InC₂ [P-3m1] / r²SCAN+rVV10 / magnetic moment 0.0 μB/atom
TiMo₄Ga₂ [R-3m] / r²SCAN (remark: the magnetic order is undecided) / magnetic moment 0.1 μB/atom
Ag2OF [P2/m] / r²SCAN / magnetic moment 0.0 μB/atom
CrVTe₄ [P2/m] / r²SCAN+rVV10 / magnetic moment 0.8 μB/atom
Pd2HfO5 [P2/m] / r²SCAN (remark: the magnetic order is undecided) / magnetic moment 0.0 μB/atom
BaLaTaVO₆ [F-43m] / r²SCAN / magnetic moment 0.0 μB/atom
Cu₄SiTe₄ [P222₁] / HSEsol / magnetic moment 0.0 μB/atom
CuAl₂VN₄ [I-42m] / r²SCAN / magnetic moment 0.0 μB/atom
Sn₃O₅Te [P2₁] / r²SCAN+rVV10 / magnetic moment 0.0 μB/atom
MnSiN₂ [Pna2₁] / r²SCAN / magnetic moment 0.0 μB/atom
RaAgSb [P6₃/mmc] / r²SCAN+rVV10 / magnetic moment 0.0 μB/atom
CoFeVO₅ [Cmc2₁] / r²SCAN+U / magnetic moment 0.0 μB/atom
MgHfMn₂ [P1] / r²SCAN / magnetic moment 0.0 μB/atom
MgTaSbO₆ [P-31m] / r²SCAN+rVV10 / magnetic moment 0.0 μB/atom
Fe₉O₁₁(OH)₄Br [P1] / r²SCAN+U+rVV10 (remark: the magnetic order is undecided) / magnetic moment 0.2 μB/atom
LiCuMg₃Ni₃O₈ [R-3m] / r²SCAN+U / magnetic moment 0.5 μB/atom
TlGaSe₂ [I-4m2] / r²SCAN+rVV10 / magnetic moment 0.0 μB/atom
RuOI₂ [Immm] / r²SCAN+rVV10 / magnetic moment 0.0 μB/atom
TiTa₂O₇ [Pnma] / r²SCAN+rVV10 / magnetic moment 0.0 μB/atom
CrFeGe [F-43m] / r²SCAN / magnetic moment 0.1 μB/atom
SrCdI₄ [Cmcm] / r²SCAN / magnetic moment 0.0 μB/atom
FeReF₇ [C2/m] / r²SCAN+U+rVV10 / magnetic moment 0.0 μB/atom
Cu₄(SO₄)Se [P4/n] / r²SCAN+rVV10 / magnetic moment 0.0 μB/atom
Mo₄Fe₄AlSi₃ [Pm] / r²SCAN / magnetic moment 0.0 μB/atom
In3Al2N5 [Cmc21] / r²SCAN / magnetic moment 0.0 μB/atom
YGaO₂ [P2₁/m] / r²SCAN / magnetic moment 0.0 μB/atom
Mn₃Fe₂Ir₂Ga [P-4m2] / r²SCAN / magnetic moment 0.3 μB/atom
ZnV7O12 [P1] / r²SCAN+U (remark: the magnetic order is undecided) / magnetic moment 0.7 μB/atom
NiPd₁₁Tl₄H₃ [Pmmm] / r²SCAN (remark: the magnetic order is undecided) / magnetic moment 0.0 μB/atom
CaGeP₂ [I-42d] / r²SCAN / magnetic moment 0.0 μB/atom
Li₃O [Pm-3m] / r²SCAN / magnetic moment 0.2 μB/atom
MnAu₂Sn₃ [P3m1] / r²SCAN / magnetic moment 0.0 μB/atom